First-principles data

We ran r²SCAN on AlMg₃Pt₂ (Fd3̄m) and found that its heat of formation is -0.85 eV atom⁻¹.